[r2SCAN] AlI3(0 0 1) (C2/m, no. 12): surface energy σ = 0.03 J/m2
[r2SCAN] Sc5O7(3 1 -1) (C2/m, no. 12): surface energy σ = 1.30 J/m2
[r²SCAN+rVV10] NaAlTe2 (I4/mcm), (100) surface: surface energy σ = 0.26 J/m2
[r2SCAN] LaVGe3 (P63/mmc), (30-31) surface: surface energy σ = 1.28 J/m2
[r2SCAN] WMo3 (Fm-3m), (110) surface: surface energy σ = 3.15 J/m2
[r2SCAN] TiMnSn4 (P6222), (10-10) surface: surface energy σ = 0.82 J/m2
[r²SCAN+rVV10] ordered Cd0.75Zn0.25Te(1 0 2) (I-42m, no. 121): surface energy σ = 0.39 J/m2
[r2SCAN] Hf2Co7(1 0 1) (Fmmm, no. 69): surface energy σ = 2.42 J/m2
[r2SCAN] Co2Si (Pnma), (001) surface: surface energy σ = 2.21 J/m2
[r2SCAN] Zr8Bi(3 3 1) (Cmcm, no. 63): surface energy σ = 1.45 J/m2
[r2SCAN] Ca2In (Pnma), (102) surface (remark: perhaps lowered by a distortion): surface energy σ = 0.69 J/m2
[r2SCAN] Pb4Hf3TeO13 (R3m), (10-17) surface: surface energy σ = 1.03 J/m2
[r2SCAN] Mn2FeGa3 (P4/mmm), (103) surface: surface energy σ = 1.12 J/m2
[r²SCAN+rVV10] TeSe(10-10) (P3121, no. 152): surface energy σ = 0.22 J/m2
[r2SCAN] MgB4(1 0 0) (Pnma, no. 62): surface energy σ = 1.90 J/m2
[r²SCAN+rVV10] CaPbTe2(10-14) (R-3m, no. 166): surface energy σ = 0.39 J/m2